Simulation summary

At the r2SCAN+rVV10 level, V3S4 in #12 shows an energy of formation of -1.32 eV/atom.